DFT results

a-SiO2 with an OH site density of 4.1 sites/nm², reaction O-H* + Ta(NMe2)5 → O-Ta(NMe2)4* + HNMe2 (Ta(NMe2)5 = pentakis(dimethylamido)tantalum) at a full inhibitor layer of (dimethylamino)trimethylsilane (bound by SiMe3(NMe2) + H* → SiC3H9* + C2H7N; 2.8 per nm²), less one molecule per cell,, 1.45 nm² cell, gas at 10 Pa / transition-state theory on optB88-vdW//r²SCAN+rVV10 (remark: not checked against measurements; one patch of a glass that a learned potential made; the slab has a lower form; with estimated vibrations) / log10 of the net rate per site in s⁻¹, ignoring competing reactions (150 °C): -1.3 / log10 of the net rate per site in s⁻¹, ignoring competing reactions (250 °C): -1.9 / log10 of the net rate per site in s⁻¹, ignoring competing reactions (350 °C): -2.4
clean TiN (100) facet, reaction Mo(NMe2)4 → C8H23MoN4* + H* (by C-H scission, on the surface's metal atoms; Mo(NMe2)4 = tetrakis(dimethylamido)molybdenum) at a full inhibitor layer of aniline (bound by aniline → C6H6N* + ½ H2; 4.5 per nm²), 1.78 nm² cell / r²SCAN+rVV10 (remark: not checked against measurements; from a constrained structure, not a true saddle; the inhibitors move aside, over an unknown barrier) / transition-state energy (relative to the separated reactants): 3.65 eV / shift of the transition-state energy by the inhibitor (inhibited less uninhibited surface, each at its best site): 6.61 eV
HfZrO4 [Pc], aluminum-hydrogen pair (Al_Hf–H_i), polar orthorhombic phase, Hf and Zr in alternate (001) planes, charge -2, atom: O with 1 Al at 2.00 Å, 2 Zr at 2.10 to 2.26 Å and 1 Hf at 2.39 Å, 2.0 Å from the defect / PBEsol ΔSCF on r²SCAN geometries (remark: such values missed their lab check) / core-level O 1s binding-energy shift (relative to the same site in the perfect crystal): -0.57 eV / core-level O 1s binding-energy shift (relative to the mean over O's sites in the perfect crystal): -0.34 eV
substitutional Si on the W site in freestanding WSi2N4 monolayer / rev-vdW-DF2 (remark: such values missed their lab check) / transition level above valence band (+1/0): -0.24 eV / transition level below conduction band (+1/0): 2.32 eV / transition level relative to the vacuum level (+1/0): -5.59 eV / transition level above valence band (0/-1): 0.78 eV / transition level below conduction band (0/-1): 1.30 eV / transition level relative to the vacuum level (0/-1): -4.56 eV